DFT results

Calculations on GaAlIn2Se4 (P1, no. 1) with TM yield a theoretical smallest direct gap of 0.903 eV.
With HSE, we obtain for Zn6Hg2S6TeSe (Imm2) (-1.6% biaxial strain in the (001) plane) a theoretical smallest direct gap of 1.593 eV, a hole mass (harmonic mean over directions) of 0.326 m_e, an energy relative to the unstrained cell of 2.909 meV/atom and a mean in-plane stress, positive in tension of -1.236 GPa.
Calculations on SnGeSe2 (Pm, no. 6) (+1.5% axial strain in the [010] direction) with r2SCAN+rVV10 yield a theoretical smallest direct gap of 1.083 eV.
With SG4, we obtain for InAlSe3 (R3m, no. 160) a theoretical smallest direct gap of 1.258 eV.
Calculations on CClN (I4mm, no. 107) with DSH yield a theoretical smallest direct gap of 9.945 eV.
Calculations on Cd4GeSiO8 (P2/m, no. 10) (using the Cd4SnSiO8 cell parameters) with GW (G0W0 from r2SCAN) yield a theoretical smallest direct gap of 1.712 eV.
Calculations on Be4Cd2Se3Te3 (P3m1, no. 156) (ε_biax = +2.4% in the (0001) plane, all other strains zero) with CAM-B3LYP yield a theoretical smallest direct gap of 4.010 eV.
With HSE, we obtain for NbRbCl6 (C2/m, no. 12) (using the RbVCl6 cell parameters) a theoretical smallest direct gap of 3.415 eV.
With HSE, we obtain for Hg2Cd5STe6 (Cm, no. 8) (+2.4% isotropic strain within the (001) plane) a theoretical smallest direct gap of 0.898 eV, an energy relative to the unstrained cell of 5.964 meV/atom and a mean in-plane stress, positive in tension of 1.256 GPa.
Experimentally, unstrained Bi2O3 (β, tetragonal, P-421c) has a band gap of 2.58 eV. With HSE, we obtain for alpha-Bi2O3 (+2% axial strain in the [100] direction) a theoretical smallest direct gap of 3.558 eV.
With GW (G0W0 from PBE), we obtain for AgF2H (R-3m, no. 166) a theoretical smallest direct gap of 4.551 eV.
With HSE, we obtain for Mg4WTe3O16 (C2) (-1% biaxial strain in the (001) plane) a theoretical smallest direct gap of 4.338 eV, an energy relative to the unstrained cell of 2.128 meV/atom and a mean in-plane stress, positive in tension of -2.848 GPa.